According to r2SCAN meta-GGA, a Zn atom (bonded to 4 O; 3.46 Å from the defect) at an O vacancy holding one H (charge +1; as H on metal; the missing O was bonded to 2 Ga and 2 Zn; nearest metals Zn at 1.8 Å, Ga at 1.9 Å, Ga at 2.4 Å, Zn at 2.4 Å and Ga at 3.5 Å) in amorphous In-Ga-Zn oxide (In:Ga:Zn = 1:3:6) (remark: such values missed their lab check; a learned potential made the glass) has a ⁶⁷Zn quadrupole coupling constant (C_Q) of -14.5 MHz and a quadrupolar asymmetry parameter η<sub>Q</sub> of 0.67.